Simulation summary

When B5N4P (Imm2) is calculated with r²SCAN, the lattice parameter along the a axis is 2.692 Å, the unit-cell parameter b is 13.60 Å, the unit cell dimension c is 3.804 Å, the volumetric mass density is 3.364 g/cm³, the mean NN distance is 1.609 Å and the mean interatomic distance between boron and its 3 nearest neighbouring atoms is 1.622 Å.